near-interfacial oxygen vacancy in the Al2SiO5/GaN(0001) system, 1.1 Å into the amorphous Al2SiO5 from interface 2, the N face, (000-1), of GaN against Al2SiO5, at a site bonded to 2 Al + 1 Si / HSE06 (remark: one site in one model; a metastable level; this method missed its lab check; includes rebonding) / position of the vertical 0 → +1 level above the top of the valence band of GaN: 0.22 eV / relaxation energy after the vertical transition from charge 0 to +1: 1.61 eV / 1D configuration coordinate offset ΔQ, charge states +1/0: 5.1 amu^½ Å